Computed values

Within GGA-PBEsol, tetragonal Co2 Ga3 Mn1 (P4/mmm) (lattice fixed to that of MnCo2Al3) is found to have a net spin moment of 0.3 μB per atom.

Within r2SCAN meta-GGA, CoPtBr6 (C2/m) (spins ferromagnetic) is found to have a net spin moment of 0.4 μB per atom.

Within PBE+U, Ca2V2O6F (P1) is found to have a net spin moment of 0.0 μB per atom.

Within r2SCAN meta-GGA, tetragonal Ni3 Pt2 (I4/mmm) is found to have a net spin moment of 0.6 μB per atom.

tetragonal Ag2 Ge1 Ni1 Se4 (I-4) (FM ordering) was studied in OFR2, where its net spin moment equals 0.2 μB per atom.

Within HSE06 hybrid DFT, orthorhombic O15 Sr1 V10 (Cmce) (remark: doubtful) is found to have a net spin moment of 0.2 μB per atom.

tetragonal In1 Mn1 Pt6 (P4/mmm) (strained +1.8% in shear between [110] and [001]) was studied in r2SCAN meta-GGA, where its net spin moment equals 0.6 μB per atom.

monoclinic O7 Si2 Ti2 (C2/m) (+2.25% uniaxial deformation along [010]) was studied in r2SCAN meta-GGA (remark: doubtful: it relaxed to a cell whose proportions differ from the given one's by over 8%), where its net spin moment equals 0.2 μB per atom.

rhombohedral Au1 F6 Ni1 (R-3) was studied in HSE06 hybrid DFT, where its net spin moment equals 0.1 μB per atom.

monoclinic Ca1 Co1 O8 S2 (C2/m) (↑↑ spin arrangement) was studied in PBEsol+SOC, where its net spin moment equals 0.2 μB per atom.

Within HISS, tetragonal C4H12I2CuN20 (P4nc) is found to have a net spin moment of 0.0 μB per atom.

MnFe2Pt2Pd5 (P4mm) (-2.4% biaxial strain in the (001) plane) was studied in r2SCAN meta-GGA, where its net spin moment equals 1.2 μB per atom.

Within r2SCAN meta-GGA, orthorhombic Au6 Ni5 (Immm) is found to have a net spin moment of 0.2 μB per atom.

Within r2SCAN meta-GGA, GeMoF6 (R-3) is found to have a net spin moment of 0.2 μB per atom.

Nb2Fe3Ni (R-3m) (spins up-up-down) was studied in WC, where its net spin moment equals 0.1 μB per atom.

Within GGA-PBEsol, hexagonal Ni1 Pu2 (P-62m) (remark: not the ground state) is found to have a net spin moment of 3.7 μB per atom.

Within r2SCAN meta-GGA, monoclinic Ag2 Cu1 Ni5 Ru4 (Cm) (Cm-ordered, unlike-pair fraction 33%) is found to have a net spin moment of 0.9 μB per atom.

Within GGA-PBEsol, monoclinic Ca1 O8 V3 (P21/m) is found to have a net spin moment of 0.1 μB per atom.

PtCo2 (Fd-3m) (spins up-up-down-down) was studied in GGA-PBEsol, where its net spin moment equals 0.0 μB per atom.

Within GGA-PBEsol, trigonal Cr1 K1 O6 Os1 (P312) (remark: doubtful: two programs disagree under PBEsol) is found to have a net spin moment of 0.2 μB per atom.

triclinic C12H10CuN12 (P-1) (+1.5% equibiaxial strain in (001)) was studied in r²SCAN+D3(BJ), where its net spin moment equals 0.0 μB per atom.

Within HSEsol, cubic Co1 Cr3 (Pm-3n) is found to have a net spin moment of 0.7 μB per atom.

trigonal Mg3 Mn3 Se2 Te4 (P3m1) was studied in PBEsol+U+SOC, where its net spin moment equals 1.2 μB per atom.

Within GGA-PBEsol, tetragonal Ag1 Mn2 Sn1 Te4 (I-42m) (lattice fixed to that of Mn2AgSnSe4) is found to have a net spin moment of 0.0 μB per atom.